First-principles data

[r2SCAN+rVV10] GeO2 with an amorphous structure, reaction Ge-O + H2O → Ge-OH + H-O of one molecule with one Ge-O bond, for one representative 1.75 Å Ge–O bond, attacked Ge coordinated by 4 O, leaving O by 2 Ge, Ge–O–Ge angle 132° (remark: barely checked against measurements; a learned potential made the glass; other bonds change too; probably about 0.2 eV too low, to judge by coupled cluster on molecules; the attacked bond doesn't fully break): activation barrier (from the molecule's lowest state beside the bond) = 1.30 eV
[optB88-vdW//r2SCAN+rVV10] amorphous SiO2 with 4.1 Si-CH3 per nm², reaction HfCl4 → HfCl3* + Cl* (opening one of the surface's Si-O bonds), 1.45 nm² cell (remark: r2SCAN+rVV10 missed its lab check on barriers; an unconfirmed saddle; may include the release of crowding strain; one patch of a glass that a learned potential made; the slab may have a lower form): activation barrier (from the adsorbed state) = 1.84 eV, transition-state energy (relative to the separated reactants) = 0.85 eV
[r2SCAN+rVV10] otherwise H-covered 2×1 Ge(001) under an in-plane strain of +1.5%, reaction Cl* + H* → HCl(g) (recombinative desorption) at neighbouring atoms of two dimers in one row (Ge-Cl and Ge-H), in-plane supercell area 2.64 nm² (remark: this method missed its lab check on barriers; no saddle was found): activation barrier = 2.36 eV
[HSE06-D3(BJ)//r2SCAN+rVV10] (2×1)-reconstructed Si(100) surface with each dimer atom capped by a single H, etch step (*Si)SiBr3 + HBr(g) → *SiH + SiBr4(g) (HBr breaking the last Si-Si back bond; once the site has reacted with 2 HBr), A_cell = 1.18 nm² (remark: r2SCAN+rVV10 missed its lab check on barriers; a lower path may exist): activation barrier (from the adsorbed state) = 1.88 eV, transition-state energy (relative to the separated reactants) = 1.61 eV, overall barrier (largest rise from any state to a later one, desorption included) = 1.88 eV
[HSE06-D3(BJ)//r2SCAN+rVV10] H/GaN(0001), reaction In(CH3)3(g) + H* → In(CH3)2* + CH4(g) (exchange with a surface group; the molecule's C atom bonds to the surface group's H atom, and the rest of the molecule stays on the surface) at a surface Ga atom, H adatoms at 0.75 per surface atom, 1.05 nm² cell (remark: not checked against measurements; other bonds change too): activation barrier (from the start of the path) = 2.58 eV, transition-state energy (relative to the separated reactants) = 0.66 eV
[rev-vdW-DF2//r2SCAN+rVV10] H-passivated Si(001)-(2×1) with one C atom immediately below the reaction site, reaction PH3(g) + H* → PH2* + H2(g) (exchange with a surface group; the two bonds swap partners) at a surface Si atom, in-plane supercell area 2.36 nm² (remark: not checked against measurements): activation barrier (from the adsorbed state) = 1.96 eV, transition-state energy (relative to the separated reactants) = 1.76 eV, reverse barrier (from the adsorbed products) = 2.07 eV, overall barrier (largest rise from any state to a later one, desorption included) = 1.96 eV
[RPBE//r2SCAN+rVV10] a-InGaZnO4 surface, OH coverage 6.9 nm⁻², reaction O-H* + SiMe3(NMe2) → O-SiMe3* + HNMe2 (first ligand exchange), in-plane supercell area 1.16 nm² (remark: r2SCAN+rVV10 missed its lab check on barriers; one patch of a glass that a learned potential made): activation barrier (from the adsorbed state) = 0.20 eV, transition-state energy (relative to the separated reactants) = 0.60 eV, reverse barrier (from the adsorbed products) = 0.87 eV, overall barrier (largest rise from any state to a later one, desorption included) = 1.08 eV
[r2SCAN+rVV10] Hf2Si2O5N2 with an amorphous structure, reaction Hf-N + H2O → Hf-OH + H-N of one molecule with one Hf-N bond, at the bond with the lowest-energy activated complex found (remark: barely checked against measurements; a learned potential made the glass; probably about 0.2 eV too low, to judge by coupled cluster on molecules; the search is unsure in glasses with a metal; the attacked bond doesn't fully break; includes the molecule's move from another atom, where it may react more easily): activation barrier (from the molecule's lowest state beside the bond) = 0.15 eV
[HSE06-D3(BJ)//r2SCAN+rVV10] hydroxylated (-111) surface of monoclinic ZrO2, with 4.5 bridging OH groups per nm², reaction O-H* + RuCp2 → O-Ru(C5H5)* + CpH (RuCp2 = bis(cyclopentadienyl)ruthenium), in-plane cell area 1.33 nm² (remark: r2SCAN+rVV10 missed its lab check on barriers): activation barrier (from the adsorbed state) = 2.28 eV, transition-state energy (relative to the separated reactants) = 1.21 eV
[HSE06-D3(BJ)//r2SCAN+rVV10] clean Si0.5Ge0.5(001) surface with (2×1) periodicity, reaction BH3(g) → BH2* + H* (dissociative adsorption) at the two atoms of one dimer (bare Si and bare Si), in-plane supercell area 2.46 nm² (remark: r2SCAN+rVV10 missed its lab check on barriers; one random arrangement of the alloy): activation barrier (from the adsorbed state) = 0.10 eV, transition-state energy (relative to the separated reactants) = -2.01 eV, reverse barrier = 0.01 eV
[RPBE//r2SCAN+rVV10] clean (110) surface of tungsten, reaction C7H5O* + H2 → benzaldehyde + H* at a full inhibitor layer of benzaldehyde (bound by benzaldehyde → C7H5O* + ½ H2; 2.0 per nm²), in-plane cell area 1.48 nm² (remark: r2SCAN+rVV10 missed its lab check on layers' densities and losses; a lower path may exist): activation barrier (from the adsorbed state) = 0.78 eV, transition-state energy (relative to the separated reactants) = 0.90 eV, largest barrier from a minimum on the path itself = 0.86 eV
[r2SCAN+rVV10] Al2O3 with an amorphous structure, reaction Al-O + CH3OH → Al-OCH3 + H-O of one molecule with one Al-O bond, single 1.73 Å bond picked for low TS energy, attacked Al 4-fold coordinated by O, leaving O 3-fold coordinated by Al with its other bonds at 127° and 134° to this one (remark: barely checked against measurements; a learned potential made the glass; other bonds change too; probably about 0.2 eV too low, to judge by coupled cluster on molecules; the search is unsure in glasses with a metal; includes the molecule's move from another atom, where it may react more easily; the attacked bond doesn't fully break): activation barrier (from the molecule's lowest state beside the bond) = 0.33 eV